{"compound": "cubic CaO(100) deposited on orthorhombic CsS(011)", "method": "r2SCAN+rVV10", "work of separation [J/m²]": 0.268, "shortest distance across [Å]": 3.08, "interface dipole [eV]": 0.508}